DFT results

Task: estimate the DFT-r2SCAN result for BaGa2Ge2 in No. 164.
Answer: position of the reflectivity dip 620 nm and reflectance at the dip 42 %

Q: What does DFT-r2SCAN give for Sr2Ag in No. 12?
A: The Ag–Ag nearest-neighbor distance is 3.01 Å and the nearest-neighbour bond length d(Sr–Ag) is 3.25 Å.